First-principles data

Compound; Space group; Method; Lead of parallel spins over the best other order [meV per magnetic atom]
NiFeO5As; C2/c, monoclinic; r²SCAN+U; -58
MnCuCl4; P21/c, monoclinic; r²SCAN+rVV10; -57